DFT results

compound, space group, case, theory, remark, result
Co7 Ni5, #25, +2% uniaxial strain along [001], HISS, -, theoretical band-gap energy 0.0 eV
C4 Hf1 P1 Zr7, #160, -, DFT (PBEsol), -, lowest zone-center optical phonon frequency (negative if imaginary) 131.2 1/cm
Ce2 Cu1 Ru1 Si2, #115, -, DFT (r2SCAN), doubtful: the cell isn't fully relaxed, mean atomic volume 20 Å3/atom
C₁₀H₄F₂O₂S, #62, at 1.5 GPa, HSE06+D3, -, CBM effective mass 2.24 m_e
Cs1 Na1 O4 Os1, #82, -, BLYP, -, C33 23.58 GPa; C44 4.11 GPa; ν_VRH 0.310; polycrystalline longitudinal sound velocity 2.371 km/s; transverse acoustic velocity v_T in polycrystalline form 1.243 km/s; elastic-constant Debye temperature T_D 141.1 K
USn, R-3m, "+2.4% uniaxial strain along [0001], other dimensions held", DFT (r2SCAN), -, theoretical band-gap energy 0.0 eV
Pt1 Rh2 V3, #123, -, AM05, -, "near-Fermi-level density of states (DOS, window half-width ≈ 0.2 eV) 1.018 states/eV per atom"
Cu4 Ni1 Pt5, #123, -, DFT (PBEsol), -, lowest zone-center optical phonon frequency (negative if imaginary) 43.14 1/cm